Computed values

GGA-PBE predicts that rhombohedral BaAu₄Sb₂ [R-3m] has a N(E) within ~0.2 eV of E_F of 0.255 states/eV per atom.
SCAN gives LaTi2BiO6 [R32] (+1.6% biaxial strain in the (0001) plane) a N(E) within ~0.2 eV of E_F of 0.325 states/eV per atom.
AM05 predicts that FeCoPd [P3m1] has a N(E) within ~0.2 eV of E_F of 1.208 states/eV per atom, an average Fermi velocity of 2.355 10⁵ m/s, a spin polarization around the Fermi energy of -71.77 % and a maximum local spin moment of 2.692 μ_B.
GGA-PBEsol predicts that PbSiGe2 [P-4m2] (+3% shear strain between [100] and [001]) has a N(E) within ~0.2 eV of E_F of 0.094 states/eV per atom, a total energy per atom referenced to zero strain of 2.584 meV atom⁻¹ and a τ_shear of 1.089 GPa.
GGA-PBEsol predicts that hexagonal MoSb [P6₃/mmc] has a N(E) within ~0.2 eV of E_F of 0.678 states/eV per atom and an average Fermi velocity of 3.910 10⁵ m/s.
GGA-PBEsol gives TiNiAl2 [Fm-3m] a N(E) within ~0.2 eV of E_F of 1.064 states/eV per atom, an average Fermi velocity of 2.013 10⁵ m/s and a maximum local spin moment of 0.000 μ_B.
GGA-PBEsol gives trigonal HfMoN₂ [P-3m1] a N(E) within ~0.2 eV of E_F of 0.268 states/eV per atom.
LDA gives hexagonal PtMoTe₄ [P-6m2] (+2% biaxial strain in the (0001) plane) a N(E) within ~0.2 eV of E_F of 0.547 states/eV per atom.
LAK gives orthorhombic InAlAsN [Pmm2] (+1.5% biaxial strain in the (001) plane) (remark: doubtful: the k-mesh, or the interpolation on it, may be too coarse) a N(E) within ~0.2 eV of E_F of 0.238 states/eV per atom.
r²SCAN gives tetragonal ScLiC₂ [P4/nmm] a N(E) within ~0.2 eV of E_F of 0.202 states/eV per atom.
GGA-PBE predicts that LaMg2Al3 [P6/mmm] has a N(E) within ~0.2 eV of E_F of 0.460 states/eV per atom.
LDA predicts that TiS2 [P-3m1] (+3% biaxial strain in the (0001) plane) (remark: doubtful) has a N(E) within ~0.2 eV of E_F of 0.172 states/eV per atom.
LDA gives rhombohedral HfWC₂ [R-3m] a N(E) within ~0.2 eV of E_F of 0.279 states/eV per atom and an average Fermi velocity of 6.125 10⁵ m/s.
PBE+D3 predicts that rhombohedral GaAlPSb [R3m] has a N(E) within ~0.2 eV of E_F of 0.036 states/eV per atom.
LDA gives hexagonal Ga₂CO [P-6m2] a N(E) within ~0.2 eV of E_F of 0.085 states/eV per atom.
GGA-PBEsol predicts that trigonal RhCo [P3m1] has a N(E) within ~0.2 eV of E_F of 1.257 states/eV per atom, an average Fermi velocity of 3.027 10⁵ m/s, a spin polarization around the Fermi energy of -10.09 %, a maximum local spin moment of 1.640 μ_B, a ħω_p (directional average) of 5.956 eV and an in-plane Drude plasma frequency of 6.611 eV.